compound; space group; method; remark; highest Γ-point phonon frequency [cm^-1]
trigonal Sc2S2Te; P-3m1; r2SCAN; without LO-TO splitting; 312